Calculated properties

Crystal & System & Functional & Remark & EA [eV] \\
\hline
SSeW & 2D sheet, bilayer, parallel stacking, S above a hollow site & PBE+D3(BJ) & doubtful & 3.28 \\
gallium(II) sulfide (GaS) & 2D sheet, bilayer, 0° twist, S atop Ga & r²SCAN+D3(BJ) & - & 3.86 \\
Sb$_2$SeTe$_2$ & 2D sheet, 180°-twisted bilayer, Se-on-Te stacking & DFT-LDA & doubtful & 4.37 \\
indium monosulfide (InS) & 2D sheet, bilayer, 0° twist, S atop In & PBE+D3(BJ) & - & 4.68 \\
GaSe & sheet, two layers, parallel, Se over Se & PBEsol+D3(BJ) & - & 3.62 \\
hafnium disulfide (HfS$_2$) & 2D sheet, 180°-twisted bilayer, S-on-Hf stacking & HSE06@PBE & - & 4.84 \\
tin diselenide (SnSe$_2$) & 2D sheet, bilayer, 180° twist, Se on top of Se & HSE06@PBE & - & 5.11 \\
hafnium diselenide (HfSe$_2$) & 2D sheet, bilayer, 0° twist, Se atop Hf & DFT-LDA & - & 5.37 \\
InGaSTe & sheet & PBE+D3(BJ) & doubtful & 3.67 \\
SeTeZr & 2D sheet, bilayer, parallel stacking, Te above a hollow site & DFT (PBE) & doubtful & 5.06 \\
molybdenum diselenide (MoSe$_2$) & 2D sheet, bilayer, parallel stacking, Se over Se & DFT-LDA & - & 4.12 \\
SSeSn & 2D sheet & DFT-LDA & doubtful & 5.51 \\
ordered In$_{0.5}$Ga$_{0.5}$S & 2D sheet, bilayer, 0° twist, S atop In & PBEsol+D3(BJ) & doubtful & 4.94 \\
WS2 & sheet, two layers, turned 180°, S over S & PBE+D3(BJ) & - & 3.81 \\
SeTe$_2$Y$_2$ & 2D sheet, bilayer, 0° twist, Te atop Y & revPBE+D3(BJ)-ATM & - & 4.92 \\
zirconium disulfide (ZrS$_2$) & 2D sheet, bilayer, 180° twist, S on top of S & HSEsol & - & 5.28 \\
antimony telluride (Sb$_2$Te$_3$) & 2D sheet, bilayer, parallel stacking, Te over Te & PBE+D3(BJ) & - & 4.14 \\
ordered In$_{0.5}$Ga$_{0.5}$Se & 2D sheet, bilayer, parallel stacking, Se above a hollow site & r²SCAN+D3(BJ) & doubtful & 4.64 \\
BiSbSe$_2$Te & 2D sheet, 180°-twisted bilayer, Se-on-Te stacking & PBE0@PBE & doubtful & 4.20 \\
BN & sheet, two layers, turned 180°, N over a hollow & hybrid DFT (HSE06) & doubtful: the step to a band edge, which was taken from another method's bands, may not hold here & 1.16 \\
molybdenum ditelluride (MoTe$_2$) & 2D sheet & hybrid DFT (HSE06) & - & 3.57 \\
tin disulfide (SnS$_2$) & 2D sheet, 180°-twisted bilayer, S-on-Sn stacking & hybrid DFT (HSE06) & - & 5.04 \\
cadmium chloride (CdCl$_2$) & 2D sheet, bilayer, parallel stacking, Cl over Cl & r²SCAN+D3(BJ) & - & 3.84 \\
ordered GaSe$_{0.5}$S$_{0.5}$ & 2D sheet & PBE+D3(BJ) & doubtful & 3.67 \\
bismuth telluride (Bi$_2$Te$_3$) & 2D sheet, bilayer, parallel stacking, Te above subsurface Te & HSEsol & - & 4.47 \\
cadmium iodide (CdI$_2$) & 2D sheet, bilayer, parallel stacking, I above subsurface I & PBE+D3(BJ) & - & 3.89 \\
thallium(I) oxide (Tl$_2$O) & 2D sheet & DFT (r2SCAN) & - & 3.75 \\
BiSbSeTe$_2$ & 2D sheet, 180°-twisted bilayer, Te-on-Se stacking & PBE+D3(BJ) & doubtful & 5.09 \\
BiScSe$_2$Te & 2D sheet & DFT-LDA & doubtful & 4.13 \\
Bi$_2$SeTe$_2$ & 2D sheet, bilayer, 0° twist, Te atop Se & PBE+D3(BJ) & - & 4.57 \\
BiSbSnTe$_4$ & 2D sheet, 180°-twisted bilayer, Te-on-Bi stacking & r²SCAN+rVV10 & doubtful & 4.51 \\
MoSTe & 2D sheet, 180°-twisted bilayer, S-on-Mo stacking & DFT (r2SCAN) & doubtful & 3.30 \\